First-principles data

AlN (space group P6_3mc), ordered substitutional alloy with Ga occupying 1/2 of the Al sites, wurtzite-type, uncharged AlGaN2 cell with P3m1 symmetry, Ga ordered into full (0001) monolayers, shear plane (10-10), shear direction [-12-10], stress-free in all other components
functional: HSE06 on r2SCAN geometries
remark: not checked against measurements; earlier instabilities weren't tested
estimated ideal shear strength (ISS) at the peak strain from r2SCAN: 20.4 GPa